Simulation summary

## ordered CdS$_{0.875}$Se$_{0.125}$ in #65, P$_{\mathrm{S}}$ center (site 2 of 3), 7.14% P
PBEsol results
length of lattice vector a: 7.686 Å
b-axis lattice constant: 21.83 Å
lattice constant c: 3.837 Å
average nearest-neighbor distance at the 6-coordinate dopant site: 2.687 Å
volume change per atom: 0.208 %

## ScTlSe$_{2}$ in #166
GLLB-SC results
calculated E$_{gap}$: 1.29 eV

## Hf$_{2}$VC$_{3}$ in #71
PET-OMat-S (machine-learned potential) results
formation energy: -0.73 eV/atom

## lanthanum yttriate (LaYO$_{3}$) in #156
WC results
remark: doubtful: it includes the strain energy of another functional's geometry
formation energy: -3.62 eV/atom

## matlockite-type SrFBr in P4/nmm, (100) surface, 6.3 Å film
PBE results
IP: 5.56 eV

## Y$_{4}$Al$_{2}$SnPbSi$_{4}$ in #2
PBEsol results
average distance between Pb and its 12 nearest neighbours: 3.125 Å

## RuB2 in Pmmn, (100) surface, 7.1 Å film
LDA results
remark: doubtful: it includes the strain energy of another functional's geometry
surface energy: 3.05 J/m^2

## BiSbN$_{2}$F$_{2}$ in #15, neutral Bi$_{\mathrm{Sb}}$ center, 24-atom cell, from the pure elements
LDA results
remark: doubtful: it includes the strain energy of another functional's geometry
E$_{form}$: 1.68 eV

## ordered Zn$_{0.5}$Cd$_{0.5}$O in #123
PBE results
highest Gamma-point phonon wavenumber of the calculated cell: 453.1 1/cm

## ordered NiGe$_{0.5}$Si$_{0.5}$(010) in #26, 11.2 Å film
LDA results
mean nearest-neighbour distance: 2.261 Å
distance between the top and bottom atomic planes of the slab: 9.770 Å
separation of the closest pair of atoms: 2.193 Å

## Ag$_{4}$Al in #166, In$_{\mathrm{Ag}}$ center (next to 9 Ag and 3 Al), 25% In
r²SCAN results
length of lattice vector a: 3.041 Å
lattice constant c: 34.53 Å
average nearest-neighbor distance at the 12-coordinate dopant site: 3.021 Å
volume change per atom: 8.967 %

## In$_{3}$GaSe$_{2}$S$_{2}$ in #156, Zn$_{\mathrm{Ga}}$ center, under -3% of biaxial strain in the (0001) plane, 1 in 4
PBE+D3 results
remark: doubtful
net spin magnetisation per cell: 0.000 Bohr magnetons
highest spin moment of any atom: 0.000 Bohr magnetons

## Hf$_{2}$Sn$_{2}$S$_{3}$Se$_{5}$ in #8
PET-OMat-S+D3(BJ) (machine-learned potential) results
bulk elastic modulus: 36 GPa

## tetragonal silver gallium disulfide(110), 4.1 Å film
rSCAN results
IP: 6.63 eV

## Si in Ia-3, As substituting for Si, 6.25% As
MS2 results
calculated energy of the lowest unoccupied state relative to the highest occupied state: 0.000 eV

## HfZrN$_{2}$I$_{2}$ in #160, two-dimensional structure, 1 layer
r2SCAN+rVV10 results
remark: doubtful
IP: 5.28 eV